First-principles data

RPBE//r2SCAN+rVV10 predicts that a neutral C atom on As's site in clean AlAs(001) with the c(4×4)β reconstruction (A = 1.28 nm² per surface cell) (remark: r2SCAN+rVV10 missed its lab check; a carrier lies partly on the slab's underside; may include the trapping of the dopant's carrier) has a ΔE_seg from layer 8 to the top layer (negative values favour segregation) of 0.78 eV, a segregation energy from the eighth atomic layer to the second atomic layer (a fourfold site next to two anions) (negative if favourable) of 0.08 eV, a segregation energy from the eighth atomic layer to the second atomic layer (a threefold site next to one anion) (negative if favourable) of 0.19 eV, an E_seg(8→4) (negative = favourable) of -0.55 eV and a segregation energy from layer 8 to layer 6, negative if favorable of -0.01 eV.
rev-vdW-DF2//r2SCAN+rVV10 gives a neutral Sb atom on As's site in clean GaAs(001)-c(4×4)β, strained by −3.0% in its plane (A = 1.20 nm² per surface cell) (remark: r2SCAN+rVV10 missed its lab check) a ΔE_seg from layer 8 to the top layer (negative values favour segregation) of -0.87 eV, a segregation energy from the eighth atomic layer to the second atomic layer (a fourfold site next to two anions) (negative if favourable) of -0.40 eV, a segregation energy from the eighth atomic layer to the second atomic layer (a threefold site next to one anion) (negative if favourable) of -0.54 eV, an E_seg(8→4) (negative = favourable) of -0.15 eV and a segregation energy from layer 8 to layer 6, negative if favorable of 0.02 eV.
r2SCAN+rVV10 predicts that a neutral N atom on Ge's site in H-terminated Ge(111) (A = 1.25 nm² per surface cell) (remark: this method missed its lab check) has a ΔE_seg from layer 8 to the top layer (negative values favour segregation) of -1.35 eV, a segregation energy E(L2) − E(L8) of -0.59 eV, an energy change on moving the substituent from the eighth atomic layer to the third (negative if favourable) of -0.29 eV, an E_seg(8→4) (negative = favourable) of -0.05 eV and a segregation energy from the eighth atomic layer to the top atomic layer, with that site's H gone to the gas as ½ H2 (negative if favourable) of -0.80 eV.